DFT results

Calculations on the Be-P pair (Be_{Ga}–P_{N}) in α-gallium nitride (charge 0, spin 1/2, about Cs symmetry, nucleus: Ga with 4 N at 1.97 to 1.98 Å, 3.14 Å from the atom with the most spin) with HSE06 hybrid DFT yield a ⁶⁹Ga quadrupole coupling constant of 7.25 MHz, an asymmetry parameter η of 0.07, a ∫(ρ↑ − ρ↓) dV over the atom's Voronoi cell of -0.001 electrons, a s-orbital spin population in the atom's PAW sphere of -0.001 electrons, a p-orbital spin population in the atom's PAW sphere of 0.001 electrons and an atomic d spin population ρd (PAW sphere) of 0.001 electrons.
With r2SCAN on HSE06 geometries, we obtain for the Mg-S pair (Mg_{Ga}–S_{O}) in monoclinic gallium oxide (charge 0, spin 1/2, on the O site with 3 Ga at a mean 1.91 Å and the Ga site with 6 O at a mean 2.00 Å, about C1 symmetry, nucleus: Ga with 6 O at 1.92 to 2.07 Å, 3.19 Å from the atom with the most spin) (remark: this charge is never the stable one) a ⁶⁹Ga quadrupole coupling constant of 9.61 MHz and a ∫(ρ↑ − ρ↓) dV over the atom's Voronoi cell of -0.003 electrons.